DFT results

[AM05] trigonal BaPb2Te3 [P-3m1], under biaxial strain of -0.5% in the (0001) plane: hole eff. mass (directional harmonic avg.) = 0.273 m0, energy relative to the unstrained structure = 0.329 meV/atom, average in-plane normal stress (+ tensile, − compressive) = -0.247 GPa
[DFT-r2SCAN] triclinic Sr2S3 [P-1] (remark: doubtful): hole eff. mass (directional harmonic avg.) = 1.096 m0
[LAK] rhombohedral BaRa2In3Si3H3 [R3]: hole eff. mass (directional harmonic avg.) = 0.150 m0
[SCAN] wurtzite GaP [P63mc], +2.25% shear strain between [1-100] and [11-20]: hole eff. mass (directional harmonic avg.) = 0.277 m0, energy relative to the unstrained structure = 1.795 meV/atom, shear stress = 1.282 GPa; vs experimental value: unstrained GaP (cubic, F-43m): hole mass = 0.6 m_e